First-principles data

DFT (r2SCAN) run on a-InGaZnO (In:Ga:Zn = 4:1:1), O atom (bonded to 3 In; 2.59 Å from the defect) at an O vacancy (charge +2; the missing O was bonded to 3 In and 1 Ga; nearest metals In at 2.2 Å, In at 2.4 Å, Ga at 2.6 Å, In at 2.8 Å and In at 3.8 Å) (remark: such values missed their lab check; a learned potential made the glass; the sign means little, as η is near 1) finished: ¹⁷O C_Q = 4.90 MHz, ηQ = 1
ωB97M-V//ωB97X-D3(BJ) run on gaseous SiMe2(SMe), name: (methanethiolato)dimethylsilicon finished: contribution of silicon 3p atomic orbitals to the molecular orbital holding the excess electron in the relaxed anion = 60 %, contribution of silicon 3s atomic orbitals to the molecular orbital holding the excess electron in the relaxed anion = 20 %, contribution of carbon 2p atomic orbitals to the molecular orbital holding the excess electron in the relaxed anion = 7 %, contribution of hydrogen 1s atomic orbitals to the molecular orbital holding the excess electron in the relaxed anion = 6 %, rms radius of the added electron's orbital at the anion equilibrium geometry = 1.9 Å
hybrid DFT (HSE06) run on α-quartz silica in P3_221, substitutional Ge impurity at the Si site, charge -1, spin 1/2, about C1 symmetry, nucleus: Ge with 4 O at 1.80 to 1.92 Å, part of the defect and with the most spin (remark: a lower, rearranged state exists; the isotropic part lacks core polarization) finished: ⁷³Ge Fermi contact hyperfine interaction = -766 MHz, b(⁷³Ge) (hyperfine tensor with A∥ = a + 2b) = -12.2 MHz
HSE06 ΔSCF on r2SCAN+rVV10 geometries run on clean monoclinic ZrO2(-111) slab, N atom (bonded to 2 H and C, and to Zr of the surface; donating an H bond to O) of intact adsorbed aniline, coverage 0.75 per nm² (remark: its lab check passed, but had no case like this) finished: N 1s binding energy (referenced to the vacuum level of the adsorbate-free surface, calibrated to one measured line) = 405.35 eV
transition-state theory on r2SCAN+rVV10 run on bare Ru(0001), reaction Ru(dmbd)(CO)3 → Ru(dmbd)(CO)3* (between the inhibitors; Ru(dmbd)(CO)3 = tricarbonyl(2,3-dimethylbutadiene)ruthenium) at a full inhibitor layer of ethanol (bound by EtOH → C2H5O* + ½ H2; 5.7 per nm²), less one molecule per cell,, 1.57 nm² cell, gas at 10 Pa (remark: not checked against measurements; from a constrained structure, not a true saddle; other bonds change too; the inhibitors move aside, over an unknown barrier; the top may be a constrained point on the way into the layer; with estimated vibrations) finished: log10(net TOF / s⁻¹) at 150 °C, without competing reactions = -11.7, log10(net TOF / s⁻¹) at 250 °C, without competing reactions = -10.0, log10(net TOF / s⁻¹) at 350 °C, without competing reactions = -8.7
rev-vdW-DF2 run on the reaction AlH2(iPr-amd)* → AlH(iPr-amd)* + H* on Al/Ni-terminated NiAl(110), iPr-amd: N,N'-diisopropylacetamidinate finished: Al-H bond length in the transition state (breaking bond) = 2.34 Å, abs(ν_imag) at the TS, rigid slab = 259 cm⁻¹, net QTAIM charge on the adsorbate in the transition state = 0.39 e, ZPVE correction to the forward barrier height = -0.05 eV
transition-state theory on r2SCAN+rVV10 run on bare W(110), reaction Hf(NMe2)4 → Hf(NMe2)3* + NMe2* (Hf(NMe2)4 = tetrakis(dimethylamido)hafnium) at a full inhibitor layer of diethyl sulfide (bound by Et2S → C2H5S* + C2H5*; 2.7 per nm²), less one molecule per cell,, 1.48 nm² cell, gas at 10 Pa (remark: not checked against measurements; from a constrained structure, not a true saddle; the inhibitors move aside, over an unknown barrier; the top may be a constrained point on the way into the layer; with estimated vibrations) finished: log10 of the frequency factor for reaction of the adsorbed molecule in s⁻¹ at 250 °C = 8.5, log10(k/s⁻¹) from the adsorbed state at 250 °C = 2.2
dielectric-dependent range-separated hybrid r2SCAN run on substitutional Y–S vacancy complex, with Y at the Mo site, in freestanding monolayer 2H-MoS2 (remark: such values missed their lab check) finished: (0/+1) donor level above the valence band = 0.40 eV, (0/+1) donor level below the conduction band = 2.36 eV, CTL (+1/0) w.r.t. vacuum = -6.26 eV, (-1/0) acceptor level above the valence band = 1.32 eV, (-1/0) acceptor level below the conduction band = 1.44 eV, CTL (0/-1) w.r.t. vacuum = -5.34 eV
HISS + transition-state theory with r2SCAN prefactors run on O vacancy in amorphous In–Ga–Zn–O with a cation ratio In:Ga:Zn of 1:3:6, 154-atom sample no. 6 (remark: a learned potential made the glass; not checked against measurements; corrected for the glass's own relaxation) finished: log10(D [cm²/s]) (q = +2, T = 100 °C) = -21.9, log10(D [cm²/s]) (q = +2, T = 200 °C) = -18.0, log10(D [cm²/s]) (q = +2, T = 300 °C) = -15.5, log10(D [cm²/s]) (q = +2, T = 400 °C) = -13.7
HSE06+rVV10 on r2SCAN+rVV10 geometries run on single Pb atom on freestanding graphene with a four-atom vacancy (one C atom and its three neighbours missing) (remark: not checked against measurements) finished: Eb for penetration through the sheet, from the landing site = 2.31 eV
r2SCAN+rVV10 run on orthorhombic Pca2₁ Hf0.5Zr0.5O2, (001) film at +1% biaxial strain, one quasi-random Hf16Zr16O64 cell, single domain, axis 1 the long one and 3 along the polarization as counted from fluorite (remark: not checked against measurements) finished: effective thin-film piezoelectric coefficient d33,f (substrate-clamped, along the surface normal) = -4.89 pm/V
DFT (r2SCAN) run on RuAl (ruthenium aluminide) in Pm-3m, H interstitial defect, most stable site, H next to 2 Ru and 2 Al finished: q_Bader(H) = -0.52 e, Bader atomic volume of hydrogen = 3.7 Å^3
ωB97M-V//ωB97X-D3(BJ) run on the reactant complex of the gas-phase ligand exchange Ni(CH2CHCH2)2 + Al(CH3)3 → Ni(CH2CHCH2)(CH3) + Al(CH2CHCH2)(CH3)2, singlet (remark: not checked against measurements) finished: H(298 K) − ΣH(free reactants, 298 K) = -25.9 kJ mol⁻¹
B2GP-PLYP-D3(BJ)//ωB97X-D3(BJ) run on gaseous GeMe3F, name: fluorotrimethylgermane (remark: not checked against measurements) finished: ionisation energy (vertical) = 10.62 eV, ionization energy (adiabatic) = 9.60 eV
rev-vdW-DF2 run on the reaction Al(N(CH3)2)3* + Ta(CH3)3Cl2* → Al(N(CH3)2)3Cl* + Ta(CH3)3Cl* on Al-terminated Al3Ta(110) finished: Ta-Cl bond length in the transition state (breaking bond) = 3.24 Å, dTS(Al-Cl), forming bond = 2.86 Å, abs(ν_imag) at the TS, rigid slab = 105 cm⁻¹, ZPVE correction to the forward barrier height = 0.08 eV
r2SCAN + spin-orbit coupling + Boltzmann transport with a constant relaxation time run on PbIn4Sr3 in Cmcm, r2SCAN structure, axes a < b < c (remark: the same calculation in r2SCAN missed its lab check on Hall coefficients for a constant mean free path; the mean Hall coefficient's sign depends on the scattering that is assumed; so anisotropic that a polycrystal's value can lie far from the mean) finished: ordinary Hall coefficient for B ∥ a and ωcτ ≪ 1 at 295 K (RH < 0 for electrons) = -30.7 ×10⁻¹⁰ m³/C, weak-field ordinary Hall coefficient at 295 K with the magnetic field along the b axis = 4.24 ×10⁻¹⁰ m³/C, 295 K low-field ordinary Hall coefficient (B along c, electrons negative, holes positive) = 73.4 ×10⁻¹⁰ m³/C, direction-averaged ordinary low-field Hall coefficient RH at 295 K (negative for electrons) = 15.6 ×10⁻¹⁰ m³/C
LAK on r2SCAN geometries run on a-InGaZnO (In:Ga:Zn = 3:1:2), In atom (with a share of the trapped electrons; neighbours O at 2.12, 2.14, 2.30 and 2.37 Å; nearest metal In at 2.87 Å; 1.69 Å from the defect) at an O vacancy holding one H (charge -1; as H on metal; the missing O was bonded to 2 In and 2 Zn; nearest metals In at 1.3 Å, In at 1.7 Å, In at 2.8 Å, Zn at 3.8 Å and Ga at 3.8 Å) (remark: such values missed their lab check, which had only other elements; a learned potential made the glass; metals trap two of the electrons, and in HSE06 such forms are almost never as stable as charge +1) finished: indium-115 quadrupolar coupling C_Q = 375 MHz, ηQ = 0.52
HSE06 on r2SCAN geometries run on a-InGaZnO (In:Ga:Zn = 1:3:2), O atom (bonded to 1 In, 1 Ga and 1 Zn; 3.21 Å from the defect) at interstitial H (charge -1; as H on metal; nearest metals In at 1.7 Å, Zn at 1.9 Å, Ga at 2.3 Å, Ga at 2.9 Å and In at 3.3 Å) (remark: such values missed their lab check; a learned potential made the glass; usually not the lowest form at this charge) finished: ¹⁷O C_Q = 4.65 MHz
r2SCAN+rVV10//rev-vdW-DF2 run on CO2 adsorbed on the Rh(111) surface (remark: the same calculation in rev-vdW-DF2 missed its lab check on binding energies; the slab's lower magnetic state isn't used) finished: ΔG_ads (harmonic approximation, 200 °C, 10 Pa) = 0.67 eV, ΔG_ads (harmonic approximation, 300 °C, 10 Pa) = 0.86 eV, ΔG_ads (harmonic approximation, 400 °C, 10 Pa) = 1.04 eV
transition-state theory on HSE06-D3(BJ)//r2SCAN+rVV10 run on amorphous MoO3 with 4.1 × 10¹⁴ OH/cm² (model of Mo native oxide), MoOF4 adsorbed, 1.46 nm² cell, gas at 10 Pa (remark: not checked against measurements; one patch of a glass that a learned potential made) finished: log10 of the equilibrium site occupancy (fraction of sites) by the intact molecule at 250 °C, neglecting reactions = -5.5
RPBE ΔSCF on r2SCAN+rVV10 geometries run on clean Ir(111), Si atom (bonded to 4 Cl, and to Ir of the surface) of intact adsorbed SiCl4, coverage 0.98 per nm² (remark: not checked against measurements; at best metastable, as a reacted form is lower) finished: XPS chemical shift of Si 2p3/2 vs. Si bonded to 4 Cl in SiCl4(g) (adsorbate-free surface work function added) = -3.16 eV
RPBE//r2SCAN+rVV10 run on H-terminated Si(001)-(2×1) stepped surface whose SB step edges are not rebonded, reaction H* + H* → H2(g) (recombinative desorption) at two neighbouring atoms of a step's edge (Si-H and Ge-H), 4.73 nm² cell (remark: not checked against measurements; a state with two lone dangling bonds may have a lower, spin-polarized form; its electronic state is in doubt) finished: overall reaction energy, products separated = 1.73 eV
optB88-vdW//rev-vdW-DF2 run on Al(CH3)BrCl(ads) → AlBrCl(ads) + CH3(ads) on mixed-terminated (Al/Sc) Al3Sc(111) (remark: this method puts whole depositions too far uphill) finished: energy of reaction with all species adsorbed separately = 0.36 eV
DFT (PBEsol) run on wurtzite AlN with Zn on 16.7% of the cation sites and Ti on 16.7% of the cation sites, (0001) film at +3% biaxial strain, one quasi-random Al32Zn8Ti8N48 cell (remark: the same calculation in r2SCAN+rVV10 missed its lab check) finished: electromechanical coupling coefficient k_t² = 23.8 %